Computed values

formula  space group  system  method  remark  magnetic moment [μB per atom]
MnAl2TiO6  R3  -  r2SCAN meta-GGA  not the ground state  0.5
CoB₂O₄  C2/c  uudd state  DFT-LDA  -  0.0
MnAg₂Sn  Fm-3m  same cell size and shape as MnPd₂Sn  OFR2  -  1.0
Mg₆MnAs₂  P-62m  under uniaxial strain of +1.5% in the [0001] direction, other dimensions fixed  TPSS  -  0.4